Computed values

Crystal	Case	Method	Remark	Result
the aqueous cleavage of the Si-H bond of Si(OSiH3)3-H (a cluster model of silicon's native oxide) by NH2O⁻	3 further explicit waters, etchant at 1 mol/L, associative path	LC-ωPBE-D3(BJ)/SMD//B3LYP-D4	this method missed its lab check; the change with temperature is unreliable	decadic logarithm of the Eyring–Polanyi rate per bond in s⁻¹ at 80 °C with etchant at 1 mol dm⁻³ 4.7
the aqueous cleavage of the B-O bond of B(OH)2-OSi(OH)3 (a cluster model of borosilicate glass) by water (helped by NH4⁺)	3 further explicit waters, etchant at 1 mol/L, associative path	ωB97M-V/C-PCM//B3LYP-D4	this method missed its lab check	Gibbs free energy barrier at 25 °C (largest rise from the reactants or any preceding minimum) 68.6 kJ mol⁻¹; decadic logarithm of the Eyring–Polanyi rate per bond in s⁻¹ at 25 °C with etchant at 1 mol dm⁻³ 0.8
pristine W(110)	reaction AlMe2(OiPr) → AlMe(OiPr)* + Me* (AlMe2(OiPr) = isopropoxodimethylaluminium) at a full inhibitor layer of (dimethylamino)trimethylsilane (bound by SiMe3(NMe2) → SiC5H14N* + ½ H2; 2.0 per nm²), 1.48 nm² cell	r2SCAN+rVV10	not checked against measurements	energy of the adsorbed products relative to the separated reactants -1.48 eV
c-CH(CH2CH3)CH2CH2CH2CH2/Ru(0001)	-	optB88-vdW//rev-vdW-DF2	the same calculation in rev-vdW-DF2 missed its lab check	Ead (negative = bound) -0.95 eV; formation energy referenced to gas-phase CH4 and H2 3.70 eV
elementary step cyclo[CCHCH2CHCHCH]* → cyclo[CCHCHCHCHCH]* + H* on the Co(0001) surface	-	rev-vdW-DF2	not checked against measurements	reaction energy for separately adsorbed reactants and products -0.47 eV
aqueous [Ce(C2H4NO2)2(H2O)5]⁺	tricapped trigonal prismatic, doublet, ligand bound by 2 amine N and 2 carboxyl O; ligand, in any protonation state: glycinate	B3LYP-D4/C-PCM with no outer waters	-	r(O–H) for the most positive H 0.969 angstrom; zero-point energy (ZPE) 674.4 kJ mol⁻¹; coordination number of Ce 9
amorphous HfO2	one N2 molecule, at one cell's bottleneck, centred 1.68 Å from the nearest atom of the undisturbed glass, closest contact N to O 1.74 Å	transition-state theory on r2SCAN+rVV10	not checked against measurements; a learned potential made the glass; for the intact gas, which may also react with the glass; the gas reacts beyond the saddle; the gas is partly an ion, which semilocal DFT favours; a lower path may be missing; uncertain by an order of magnitude or more; a real film may be far more permeable	log10 of that cell's dilute-gas permeability in mol/(m s Pa) at 25 °C -98.8; log10 of that cell's dilute-gas permeability in mol/(m s Pa) at 200 °C -68.3; log10 of that cell's dilute-gas permeability in mol/(m s Pa) at 400 °C -52.8
wz-GaN with a cation-site B concentration of 12.5%	stress-free, one quasi-random Ga42B6N48 cell	PBEsol	not checked against measurements	clamped static relative permittivity perpendicular to the c axis 10.36; static relative permittivity εr along c at constant strain 11.71